A defect pair of a fluorine-for-oxygen substitution and a fluorine-for-oxygen substitution in theta-alumina (charge state +1, total spin 1/2, O sites with CN = 3 (avg. O–Al 1.83 Å) and CN = 3 (avg. 1.79 Å), point group ≈ C1) was studied in DD-PBE0 on HSE06 geometries (remark: this charge is never the stable one), where its combined contribution of all aluminum atoms to the net spin magnetisation equals 0.60 electrons, its combined contribution of all fluorine atoms to the net spin magnetisation equals 0.17 electrons and its combined contribution of all oxygen atoms to the net spin magnetisation equals 0.23 electrons.
Within PBEsol on HSE06 geometries, Al on Zr's site next to Ti on Hf's site in HfZrO4 in Pc (polar orthorhombic phase, Hf and Zr in alternate (001) planes, charge 0, spin 1/2, about C1 symmetry) (remark: a lower, rearranged state exists) is found to have a combined contribution of all aluminum atoms to the net spin magnetisation of -0.01 electrons, a combined contribution of all hafnium atoms to the net spin magnetisation of -0.01 electrons, a combined contribution of all oxygen atoms to the net spin magnetisation of 1.03 electrons, a combined contribution of all titanium atoms to the net spin magnetisation of 0.00 electrons and a combined contribution of all zirconium atoms to the net spin magnetisation of -0.01 electrons.
Ge on Al's site next to a vacancy of N in wurtzite AlN in P63mc (charge -1, spin 1/2, about Cs symmetry) was studied in r2SCAN on HSE06 geometries (remark: this charge is never the stable one), where its combined contribution of all aluminum atoms to the net spin magnetisation equals 0.60 electrons, its combined contribution of all germanium atoms to the net spin magnetisation equals 0.09 electrons and its combined contribution of all nitrogen atoms to the net spin magnetisation equals 0.31 electrons.